SrCa3Ge2 [Pmc21] / r2SCAN / enthalpy of formation: -0.72 eV/atom
kyanite (Al2SiO5) / vdW-DF2 (remark: doubtful: it includes the strain energy of another functional's geometry) / enthalpy of formation: -3.23 eV/atom [measured: formation enthalpy -2591.7 kJ/mol, or -3.3577 eV/atom (kyanite, 298.15 K)]
ZrTiSe2Te2 [Pm, no. 6], two-dimensional crystal, layer count 1 / vdW-DF2 (remark: doubtful: it includes the strain energy of another functional's geometry) / enthalpy of formation: -0.87 eV/atom
CsKPdH4 [I-4m2] / r2SCAN / enthalpy of formation: -0.33 eV/atom
Ni2Co3RuSi4 [P2/m] / MACE-MPA-0 (machine-learned potential) / enthalpy of formation: -0.41 eV/atom
Sc3SiSe2 [C2/c, no. 15] / HSE06 (remark: doubtful: it includes the strain energy of another functional's geometry) / enthalpy of formation: -1.54 eV/atom
Mo3Ge2Si4 [I4/mmm, no. 139] / PBEsol / enthalpy of formation: -0.47 eV/atom
Mn3Al10 [P63/mmc] / N12 (remark: doubtful: it includes the strain energy of another functional's geometry) / enthalpy of formation: -0.29 eV/atom
MnNi3Te2Se2 [Cmm2, no. 35] / HSE06 (remark: doubtful: it includes the strain energy of another functional's geometry) / enthalpy of formation: -0.02 eV/atom
YZr2Ga [Cmcm, no. 63] / LDA (remark: doubtful: it includes the strain energy of another functional's geometry) / enthalpy of formation: -0.34 eV/atom
TaNb3SeS11 [Pm] / rev-vdW-DF2 / enthalpy of formation: -0.97 eV/atom
La2AuSb4 [P-4m2, no. 115] / PBEsol / enthalpy of formation: -0.85 eV/atom
HfMoGe [Pnma, no. 62] / SevenNet-0 (machine-learned potential) / enthalpy of formation: -0.62 eV/atom
Hf2Zr2Se3STe4 [Cm, no. 8] / SevenNet-0 (machine-learned potential) (remark: doubtful: it includes the strain energy of another functional's geometry) / enthalpy of formation: -1.09 eV/atom
TaNb2Si5Ge [P1, no. 1] / PBEsol / enthalpy of formation: -0.59 eV/atom
Cd3S2O [Cc] / optB88-vdW (remark: doubtful: it includes the strain energy of another functional's geometry) / enthalpy of formation: -0.99 eV/atom
MgAgInSeS2 [Cm] / PBEsol / enthalpy of formation: -0.70 eV/atom
InPd4Sb3 [Imm2, no. 44] / r2SCAN / enthalpy of formation: -0.48 eV/atom
ScIn2AlN4 [R3m, no. 160] / MACE-MPA-0 (machine-learned potential) / enthalpy of formation: -0.59 eV/atom
NiPtSi2 [Pmn21] / optB86b-vdW (remark: doubtful: it includes the strain energy of another functional's geometry) / enthalpy of formation: -0.56 eV/atom
Ni3C [R-3c, no. 167] / r2SCAN / enthalpy of formation: 0.05 eV/atom [measured: Ni3C (hexagonal, R-3c): formation enthalpy 36 kJ/mol (298 K)]
W4S4Te3Se [Cm, no. 8] / rev-vdW-DF2 / enthalpy of formation: -0.51 eV/atom
Fe2Ni7 [P-31m] / r2SCAN / enthalpy of formation: -0.04 eV/atom
Cu8In [Immm] / BLYP (remark: doubtful: it includes the strain energy of another functional's geometry) / enthalpy of formation: 0.10 eV/atom
InGa2AlAs4 [I-4, no. 82] / PBEsol+D3(BJ) (remark: doubtful: it includes the strain energy of another functional's geometry) / enthalpy of formation: -0.25 eV/atom
Co3Cu4Al7 [P4/mmm] / LDA (remark: doubtful: it includes the strain energy of another functional's geometry) / enthalpy of formation: -0.41 eV/atom
Mo2ReSe6 [Cm, no. 8] / MS-B86bl (remark: doubtful: it includes the strain energy of another functional's geometry) / enthalpy of formation: -0.39 eV/atom
TlHCl2 [P21/m, no. 11], two-dimensional crystal, layer count 1 / rVV10 / enthalpy of formation: -0.84 eV/atom
CuSn4 [P4/nbm, no. 125] / PBEsol+D3(BJ) (remark: doubtful: it includes the strain energy of another functional's geometry) / enthalpy of formation: -0.06 eV/atom
ZrTi2C3 [I4/mmm, no. 139] / PET-MAD-S 1.6 (machine-learned potential) / enthalpy of formation: -0.97 eV/atom
ZrTi2Pt3Si3 [P3m1] / WC (remark: doubtful: it includes the strain energy of another functional's geometry) / enthalpy of formation: -0.99 eV/atom
Cd5STe4 [R3m, no. 160] / PBEsol / enthalpy of formation: -0.40 eV/atom